First-principles data

## In$_{2}$GaAlP$_{4}$ (space group I$\bar{4}$2m)
r²SCAN results
(∂E$_{g}$/∂T)_V at T ≈ 300 K (fixed cell, r²SCAN phonons): -0.353 meV/K